RPBE gives Mg2GeZnO4 (P2/m, monoclinic) (remark: doubtful) an average electron effective mass of 0.61 m_e.
DFT-LDA gives Ba4Sn3PbS8 (P1, triclinic) an average electron effective mass of 0.32 m_e.
DFT (PBE) predicts that TiSnSiO6 (P1, triclinic) has an average electron effective mass of 1.13 m_e.
r²SCAN+D4 gives a two-dimensional structure of 4H-GaSe (4 layers) (remark: doubtful) an average electron effective mass of 0.15 m_e.
DFT (PBEsol) gives Al7GaP2As6 (Imm2, orthorhombic) an average electron effective mass of 0.21 m_e.
r2SCAN meta-GGA predicts that KNaPdH4 (I-4m2, tetragonal) has an average electron effective mass of 0.64 m_e.
DFT (PBE) gives Sc2In2AlGa3O12 (R3, rhombohedral) an average electron effective mass of 0.30 m_e.
DFT (PBEsol) gives CdMg3O4 (Amm2, orthorhombic) an average electron effective mass of 0.31 m_e.
DFT-LDA predicts that I3ClF12 (Cm) (remark: doubtful) has an average electron effective mass of 3.43 m_e.
PBE+D3(BJ) gives a sheet of W2S3Se (Cm) (2 layers) (remark: doubtful) an average electron effective mass of 0.49 m_e.
revPBE+D3(BJ) predicts that a two-dimensional structure of As2Se3 (C2/m, monoclinic) (2 layers) has an average electron effective mass of 0.13 m_e.
r2SCAN meta-GGA gives Ga4Al2PN5 (C2, monoclinic) an average electron effective mass of 0.21 m_e.